Calculated properties

We ran DD-PBE0 on HSE06 geometries on P on Si's site in beta-Si3N4 (P63/m) (charge -2, spin 1/2, about C1 symmetry, nucleus: N with 3 Si at 1.72 to 1.75 Å, 3.04 Å from the atom with the most spin) (remark: this charge is never the stable one) and found that its ¹⁴N isotropic hyperfine coupling constant is 4.28 MHz, its dipolar hyperfine coupling T of ¹⁴N (A∥ = A$_{iso}$ + 2T) is 1.70 MHz, its ¹⁴N quadrupole coupling constant e²qQ/h is -2.49 MHz and its Voronoi spin population of the atom is 0.042 electrons.
When a pair made of a Ga vacancy defect and an interstitial F atom in wurtzite gallium nitride (P6$_{3}$mc) (charge -1, spin 1/2, about C1 symmetry, nucleus: N with 4 Ga at 1.94 to 1.96 Å, 2.92 Å from the atom with the most spin) is calculated with DD-PBE0 on HSE06 geometries, the ¹⁴N isotropic hyperfine coupling constant is 5.47 MHz, the dipolar hyperfine coupling T of ¹⁴N (A∥ = A$_{iso}$ + 2T) is 2.18 MHz, the ¹⁴N quadrupole coupling constant e²qQ/h is -0.10 MHz and the Voronoi spin population of the atom is 0.038 electrons.